(001)-oriented rock-salt NaF surface [Fm-3m], d_slab = 4.7 Å
functional: PW91
surface energy: 0.27 J/m²